r2SCAN+SOC gives the (001) surface of B19 VPt (Pmma) (9.5 Å film) a theoretical band gap Eg of 0.00 eV.
hybrid DFT (HSE06) gives the (110) surface of CaAuZn3 (Cmcm) (slab thickness = 10.2 Å) a DOS within ~0.2 eV of EF of 0.363 states/eV per atom.